Mg2Au4AlSn intermetallic (R-3m) was studied in DFT-r2SCAN, where its bare plasma frequency ω_pl equals 6.53 eV, its RMS Fermi velocity equals 10.6 ×10⁵ m/s, its ρ_0λ product equals 12.6 ×10⁻¹⁶ Ω m², its smallest principal plasma frequency equals 6.44 eV, its maximum plasma energy ħω_p equals 6.57 eV and its ρλ along the most favorable axis equals 12.5 ×10⁻¹⁶ Ω m².
Within DFT-r2SCAN, the magnesium nickel silicide MgNi3Si2 (P63/mmc) is found to have a bare plasma frequency ω_pl of 5.55 eV, an RMS Fermi velocity of 5.90 ×10⁵ m/s, a ρ_0λ product of 10.5 ×10⁻¹⁶ Ω m², a smallest principal plasma frequency of 4.33 eV, a maximum plasma energy ħω_p of 6.06 eV and a ρλ along the most favorable axis of 9.26 ×10⁻¹⁶ Ω m².
ScSi2 (scandium disilicide) (I41/amd) was studied in DFT-r2SCAN, where its bare plasma frequency ω_pl equals 4.81 eV, its RMS Fermi velocity equals 6.03 ×10⁵ m/s, its ρ_0λ product equals 14.1 ×10⁻¹⁶ Ω m², its smallest principal plasma frequency equals 2.58 eV, its maximum plasma energy ħω_p equals 5.59 eV and its ρλ along the most favorable axis equals 10.6 ×10⁻¹⁶ Ω m².
Within DFT-r2SCAN, the scandium silicide ScSi3 (Cmcm) is found to have a bare plasma frequency ω_pl of 5.34 eV, an RMS Fermi velocity of 7.71 ×10⁵ m/s, a ρ_0λ product of 14.0 ×10⁻¹⁶ Ω m², a smallest principal plasma frequency of 3.52 eV, a maximum plasma energy ħω_p of 6.13 eV and a ρλ along the most favorable axis of 10.9 ×10⁻¹⁶ Ω m².
Within DFT-r2SCAN, Co3Ni4Pt2 intermetallic (C2/m) is found to have a bare plasma frequency ω_pl of 5.32 eV, an RMS Fermi velocity of 3.89 ×10⁵ m/s, a ρ_0λ product of 9.41 ×10⁻¹⁶ Ω m², a smallest principal plasma frequency of 5.05 eV, a maximum plasma energy ħω_p of 5.65 eV and a ρλ along the most favorable axis of 8.32 ×10⁻¹⁶ Ω m².
Zr4NSe5 (C2/m) was studied in DFT-r2SCAN, where its bare plasma frequency ω_pl equals 2.20 eV, its RMS Fermi velocity equals 3.56 ×10⁵ m/s, its ρ_0λ product equals 39.3 ×10⁻¹⁶ Ω m², its smallest principal plasma frequency equals 0.99 eV, its maximum plasma energy ħω_p equals 3.41 eV and its ρλ along the most favorable axis equals 17.1 ×10⁻¹⁶ Ω m².
TaPd6Cu5 intermetallic (Cmmm) was studied in DFT-r2SCAN, where its bare plasma frequency ω_pl equals 4.24 eV, its RMS Fermi velocity equals 5.69 ×10⁵ m/s, its ρ_0λ product equals 17.0 ×10⁻¹⁶ Ω m², its smallest principal plasma frequency equals 3.25 eV, its maximum plasma energy ħω_p equals 4.76 eV and its ρλ along the most favorable axis equals 14.2 ×10⁻¹⁶ Ω m².
LaY7 (Fm-3m) was studied in DFT-r2SCAN, where its bare plasma frequency ω_pl equals 2.17 eV, its RMS Fermi velocity equals 2.12 ×10⁵ m/s and its ρ_0λ product equals 24.7 ×10⁻¹⁶ Ω m².
Am4FeOS6 (P63mc) was studied in DFT-r2SCAN, where its bare plasma frequency ω_pl equals 0.61 eV, its RMS Fermi velocity equals 0.57 ×10⁵ m/s, its ρ_0λ product equals 80.8 ×10⁻¹⁶ Ω m², its smallest principal plasma frequency equals 0.58 eV, its maximum plasma energy ħω_p equals 0.63 eV and its ρλ along the most favorable axis equals 77.8 ×10⁻¹⁶ Ω m².
Within DFT-r2SCAN, Sc2FeCoGa4 intermetallic (Pm) is found to have a bare plasma frequency ω_pl of 1.84 eV, an RMS Fermi velocity of 2.21 ×10⁵ m/s, a ρ_0λ product of 35.7 ×10⁻¹⁶ Ω m², a smallest principal plasma frequency of 1.16 eV, a maximum plasma energy ħω_p of 2.69 eV and a ρλ along the most favorable axis of 17.5 ×10⁻¹⁶ Ω m².
Within DFT-r2SCAN, CrAgAu6 intermetallic (P4/mmm) is found to have a bare plasma frequency ω_pl of 5.83 eV, an RMS Fermi velocity of 9.11 ×10⁵ m/s, a ρ_0λ product of 14.1 ×10⁻¹⁶ Ω m², a smallest principal plasma frequency of 5.59 eV, a maximum plasma energy ħω_p of 5.95 eV and a ρλ along the most favorable axis of 13.9 ×10⁻¹⁶ Ω m².
Hf2Ag3Au (P4mm) was studied in DFT-r2SCAN, where its bare plasma frequency ω_pl equals 2.77 eV, its RMS Fermi velocity equals 4.10 ×10⁵ m/s, its ρ_0λ product equals 29.2 ×10⁻¹⁶ Ω m², its smallest principal plasma frequency equals 1.69 eV, its maximum plasma energy ħω_p equals 3.18 eV and its ρλ along the most favorable axis equals 22.9 ×10⁻¹⁶ Ω m².